First-principles data

orthorhombic O5Si2Zn [Cmme] by DFT (r2SCAN) => formation energy per atom -2.65 eV per atom
hexagonal LuSiZn [P-6m2] by DFT (PBEsol) => formation energy per atom -0.60 eV per atom
tetragonal InNaPd2 [I4/mmm] by DFT (PBEsol) => formation energy per atom -0.34 eV per atom
tetragonal MgTlZr2 [P4/mmm] by DFT (r2SCAN) => formation energy per atom -0.02 eV per atom
Rb2Hg3PbBi4 [P4mm] by r2SCAN+rVV10 => formation energy per atom -0.18 eV per atom
orthorhombic AlBrS [Pnma] by r2SCAN+rVV10 => formation energy per atom -1.26 eV per atom
trigonal AcI2La [P-3m1] by r2SCAN+rVV10 => formation energy per atom -1.26 eV per atom
orthorhombic BBe2CuS4 [Pmn2_1] by DFT (r2SCAN) => formation energy per atom -0.83 eV per atom
hexagonal PTi [P6_3/mmc] by DFT (r2SCAN) => formation energy per atom -1.27 eV per atom; vs measured: PTi (hexagonal, P63/mmc): formation enthalpy = -283 kJ/mol, or -1.47 eV/atom (298 K)
rhombohedral Ge3Rh2Te3 [R-3] by r2SCAN+rVV10 => formation energy per atom -0.43 eV per atom
monoclinic LiOH·H2O [C2/m] by r2SCAN+D4 => formation energy per atom -1.38 eV per atom; vs measured: formation enthalpy = -188.77 kcal/mol for LiOH(H2O) (single crystal, 298 K)
tetragonal P2SnY [P4/mmm] by DFT (r2SCAN) => formation energy per atom -0.85 eV per atom